Simulation summary

Crystal, Symmetry, Theory, Remark, Result
TlMgBa, "P4/nmm, tetragonal", DFT-r2SCAN, -, lightness in the CIE L*a*b* color space 73; a* value 9; b* (CIELAB color) -7; chroma (C*ab) 11
Pd2AgAu3, P4/mmm, DFT-r2SCAN, -, interband imaginary permittivity ε″ at 3 eV 10; interband imaginary permittivity ε″ at 5 eV 4.9
SnY2La, "P4/mmm, tetragonal", DFT-r2SCAN, -, volume 29.8 Å³/atom
TaNiIr, C2/m, DFT-r2SCAN, -, reflectivity at 450 nm 53 %; reflectivity at 550 nm 52 %; reflectivity at 633 nm 54 %; reflectivity at 650 nm 55 %
Sn2Au5Sr2, "C2/m, monoclinic", DFT-r2SCAN, -, volume 25.4 Å³/atom
Ti6CBi, "R-3m, rhombohedral", DFT-r2SCAN, -, partial DOS of Ti 3d states at EF per eV and Ti atom 0.58; partial DOS of C 2p states at EF per eV and C atom 0.038; partial DOS of Bi 6s states at EF per eV and Bi atom 0.012; partial DOS of Bi 6p states at EF per eV and Bi atom 0.048
Cs2Sb2Se5, P-1, r²SCAN+rVV10, -, volume 35.4 Å³/atom
WVB2, "Amm2, orthorhombic", DFT-r2SCAN, -, unscreened Drude plasma frequency ħω_p 5.75 eV; minimum unscreened plasma energy over polarizations 4.99 eV; plasmonic FOM (−Re ε/Im ε) at 633 nm 0.03; opaque-surface solar absorptance α_sol 40 %; VLT (10 nm film) 23 %; width of the energy range where the principal components of Re ε differ in sign 0.00 eV
CaLa2NpN4, Fmm2, r²SCAN shifted to the HSE06 gap, -, refractive index extrapolated to infinite wavelength 2.92; ε∞ 8.55; 589 nm refractive index 2.75; Δn(λ → ∞) 0.074; birefringence value (Δn) at λ = 589 nm 0.298; direct optical absorption onset E_onset at 1 μm⁻¹ 1.34 eV
La5As4Se, "C2/m, monoclinic", r²SCAN+rVV10, -, "real permittivity ε′ at 633 nm 9.8; optical dielectric constant (imaginary part, 633 nm) 7.1"
anti-Ruddlesden-Popper Bi2Ba4O, -, r²SCAN+rVV10, -, heat of formation -1.73 eV atom⁻¹
KBaPS4, Pnma, r²SCAN with spin–orbit coupling, -, spin splitting of the valence band 0.00 meV; VB spin-splitting coefficient α 0.00 eV Å; spin-orbit-induced spin splitting in the conduction band 0.00 meV; linear spin-splitting coefficient of the conduction band 0.00 eV Å
Zn2PtMgAc, "Imm2, orthorhombic", DFT-r2SCAN, -, D(EF) with spin-orbit interaction 0.53 per eV per atom
Rh3Zn, C2/m, DFT-r2SCAN, -, Fermi-level density of states 1.01 per eV per atom
RuCaAs2, "P4/nmm, tetragonal", DFT-r2SCAN, -, "real permittivity ε′ at 633 nm -1.2; optical dielectric constant (imaginary part, 633 nm) 18"
Sc6C2O, "C2/m, monoclinic", DFT-r2SCAN, -, bulk modulus K 95 GPa
Ba2Pb2Cu2TaO8Cl, P4/mmm, DFT-r2SCAN, -, in-plane (ab) hole effective mass 0.51 m_e
ZrNd3Na3Se8, "R-3m, rhombohedral", r²SCAN+rVV10, -, electron effective mass m* 0.63 m_e
Pt3TaCa2Ge4, "P-4m2, tetragonal", DFT-r2SCAN, -, partial DOS of Ca 3d states at EF per eV and Ca atom 0.21; partial DOS of Ta 5d states at EF per eV and Ta atom 0.78; partial DOS of Pt 5d states at EF per eV and Pt atom 0.28; partial DOS of Ge 4s states at EF per eV and Ge atom 0.046; partial DOS of Ge 4p states at EF per eV and Ge atom 0.28
ruthenium monoboride, "I41md, tetragonal", DFT-r2SCAN, -, Ru-site Vzz -3.65 ×10²¹ V/m²; electric field gradient asymmetry η at the ruthenium nucleus 0.91; abs(CQ) for Ru 40.5 MHz; maximum ruthenium nuclear quadrupole resonance (NQR) frequency 10.9 MHz; B-site Vzz -0.33 ×10²¹ V/m²; electric field gradient asymmetry η at the boron nucleus 0.40
ordered IrIn0.5Al0.5, "P4/mmm, tetragonal", DFT-r2SCAN, -, Fermi-level density of states 0.32 per eV per atom
RaTlIO6, "P312, trigonal", DFT-r2SCAN, -, in-plane (ab) hole effective mass 9.3 m_e; hole mass parallel to the c-axis 7.7 m_e
HfPt6Sb, P4/mmm, DFT-r2SCAN, -, volume-normalized absorption cross section of a small nanosphere in water (400–700 nm) 8.6 μm²/μm³; volume-normalized absorption cross section of a small nanosphere in water (700–1350 nm) 2.8 μm²/μm³
Rb2VCl4F2, C2/m, r²SCAN+U+rVV10 shifted to the HSE06 gap, -, 589 nm refractive index along an indicatrix axis inclined at 9° to a 1.69; refractive index n along [010] at λ = 589 nm 1.80; RI at 589 nm (close to the ab-plane normal) 1.81
ScLiK2Br6, "Fm-3m, cubic", r²SCAN+rVV10, -, energy spacing of the two uppermost valence bands 0.00 eV
Bi2Zn2Ba2O, "P63/mmc, hexagonal", r²SCAN+rVV10, -, dE_g/dP 63.4 meV/GPa; calculated V(dE_g/dV) -2.97 eV; calculated direct-gap volume deformation potential aV -2.97 eV; K 46.9 GPa
cadmium indium selenide, "I-42m, tetragonal", r²SCAN+rVV10 shifted to the HSE06 gap, -, refractive index extrapolated to infinite wavelength 2.60; ε∞ 6.74; 589 nm refractive index 2.87; Δn(λ → ∞) 0.008; birefringence value (Δn) at λ = 589 nm 0.081; direct optical absorption onset E_onset at 1 μm⁻¹ 1.71 eV
GaY2Si, "Amm2, orthorhombic", DFT-r2SCAN, -, Si 3p orbital occupancy per atom 3.0; Si 3p-band center vs. EF (occupied states) -2.51 eV
ZrSc3O, "P4/mmm, tetragonal", DFT-r2SCAN, "metallic, and in good metals electrons carry most of the heat", Pugh's ductility index (B/G) 2.27; compressional wave velocity 5.63 km s⁻¹; speed of sound (transverse waves) 2.96 km s⁻¹; average sound velocity 3.31 km s⁻¹; θ_Debye 371 K; minimum lattice thermal conductivity κ_min 0.91 W/m-K
epsilon-iron(III) oxide-hydroxide, -, r²SCAN+U, -, splitting between the top valence band and the next same-spin band 0.63 eV
IrBa4Se, "C2/m, monoclinic", r²SCAN+rVV10, -, average interband ε₂ between 800 and 2500 nm 11
caesium hypophosphite, "Pnma, orthorhombic", DFT-r2SCAN, -, ⟨q_Bader⟩(Cs) 0.90 e; ⟨q_Bader⟩(H) -0.60 e; ⟨q_Bader⟩(P) 3.43 e; ⟨q_Bader⟩(O) -1.56 e